free pair of neutral iron and yttrium atoms, vs. Ecm, classical scattering on the repulsive part of V(r), lowest state found | scalar-relativistic r2SCAN (remark: not checked against measurements) | transport cross section at 100 eV: 3.56 Å² | transport cross section at 300 eV: 2.33 Å² | transport cross section at 1000 eV: 1.34 Å² | transport cross section at 3000 eV: 0.688 Å²
non-crystalline Al₂O₃ with 7.2 surface OH groups per square nanometer, reaction [C2H5O]* + HfCl4 → Cl* + [C2H5O]HfCl3 at a full inhibitor layer of ethanol (bound by EtOH + OH* → C2H5O* + H2O; 5.4 per nm²), less one molecule per cell,, 1.11 nm² supercell, gas pressure 10 Pa | transition-state theory on rev-vdW-DF2//r2SCAN+rVV10 (remark: not checked against measurements; from a constrained structure, not a true saddle; one patch of a glass that a learned potential made; the products lie above the transition state; the slab has a lower form; with estimated vibrations) | log10 of the net rate per site in s⁻¹ at 150 °C, for this reaction in the absence of competing ones: 0.2 | log10 of the net rate per site in s⁻¹ at 250 °C, for this reaction in the absence of competing ones: 1.2 | log10 of the net rate per site in s⁻¹ at 350 °C, for this reaction in the absence of competing ones: 0.9